With DFT (r2SCAN), we obtain for elemental silicon-I (001) (8.2 Å film with H-terminated surfaces) an ionization energy of 5.3 eV.

With HSE06@PBE, we obtain for an ultrathin sheet of AsN (arsenic mononitride) (Cmc2$_1$) (3-layer) an ionization energy of 5.5 eV.